DFT (r2SCAN) gives TiZnIn [P63/mmc] a magnetic moment per atom of 0.0 μB/atom.
DFT (r2SCAN) predicts that NpLa$_2$S$_5$ [Pnma] has a distance to the convex hull of 0.0 meV atom⁻¹, a cohesive energy of 5.71 eV/atom, a density ρ of 5.95 g/cm³ and a DFT+SOC formation energy of -2.332 eV/atom.